Computed values

With MACE-MPA-0 (machine-learned potential), we obtain for Mg2BeSe2Te in P3m1 a volume of 26 Å³/atom.

With PBEsol+DMFT, we obtain for WTiCSi in R3m (+2.4% biaxial strain in the (0001) plane) a largest lasting moment of a d shell in the paramagnet of 0.087 μB, a largest instantaneous moment of a d shell of 1.567 μB and a mass enhancement of the quasiparticles of 1.062.

With HSE06+D3(BJ), we obtain for PF3 (phosphorus(III) fluoride) in P63 a calculated band gap of 7.3 eV.

With MS2, we obtain for Ti6ZrC2N5 in Cm (remark: doubtful: it includes the strain energy of another functional's geometry) an energy of formation of -1.6 eV/atom.